First-principles data

At the r2SCAN+rVV10 with HSE06 band edges level, a gallium nitride (110) [F-43m]/InGaP2(112) [P-4m2] [zincblende (110)] stack shows a valence offset (film less substrate) of -1.52 eV and a conduction offset (film less substrate) of -0.295 eV.
At the r2SCAN+rVV10 with HSE06 band edges level, a tantalum oxynitride (100) [P21/c]/zinc oxide (10-10) [P63mc] stack shows a valence offset (film less substrate) of -0.414 eV and a conduction offset (film less substrate) of 0.142 eV.
At the r2SCAN+rVV10 with HSE06 band edges level, a lanthanum yttrium oxide (001) [Pnma]/gallium antimonide (110) [F-43m] stack shows a valence offset (film less substrate) of -3.01 eV and a conduction offset (film less substrate) of 2.73 eV.
According to r2SCAN+rVV10 with HSE06 band edges, a BiGaO3(100) [Pcca]/Ba2ZnSb2(010) [Ibam] stack has a valence offset (film less substrate) of -2.29 eV and a conduction offset (film less substrate) of 0.0391 eV.
At the r2SCAN+rVV10 with HSE06 band edges level, a HgCdTe2(100) [P-4m2] [zincblende (110)]/Ca4Bi2O(001) [I4/mmm] stack, lattice match 2 shows a valence offset (film less substrate) of -0.878 eV and a conduction offset (film less substrate) of -1.37 eV.
At the r2SCAN+rVV10 with HSE06 band edges level, a germanium(110) [Fd-3m]/barium oxide (100) [Fm-3m] stack, lattice match 2 shows a valence offset (film less substrate) of 2.02 eV and a conduction offset (film less substrate) of -0.532 eV.
According to r2SCAN+rVV10 with HSE06 band edges, a RuGe(100) [P213]/tin dioxide (100) [P42/mnm] stack has a valence offset (film less substrate) of 2.97 eV and a conduction offset (film less substrate) of 0.664 eV.
According to r2SCAN+rVV10 with HSE06 band edges, Cmcm Ta3N5(110) on P63/mmc WSe2(0001) has a valence offset (film less substrate) of -0.719 eV and a conduction offset (film less substrate) of 0.101 eV.
At the r2SCAN+rVV10 with HSE06 band edges level, a gallium arsenide (110) [F-43m]/barium magnesium tungstate (100) [Fm-3m] stack, lattice match 3 shows a valence offset (film less substrate) of 2.47 eV and a conduction offset (film less substrate) of -0.511 eV.
According to r2SCAN+rVV10 with HSE06 band edges, a gallium fluoride (01-12) [R-3c]/strontium peroxide (001) [I4/mmm] stack has a valence offset (film less substrate) of -6.78 eV and a conduction offset (film less substrate) of -3.72 eV.
According to r2SCAN+rVV10 with HSE06 band edges, a boron subphosphide (10-11) [R-3m]/germanium telluride (11-20) [R3m] stack has a valence offset (film less substrate) of -1.70 eV and a conduction offset (film less substrate) of 0.802 eV.
According to r2SCAN+rVV10 with HSE06 band edges, a Cu2CdGeTe4(001) [I-42m]/Cu2CdSiTe4(001) [I-42m] stack has a valence offset (film less substrate) of 0.161 eV and a conduction offset (film less substrate) of -0.454 eV.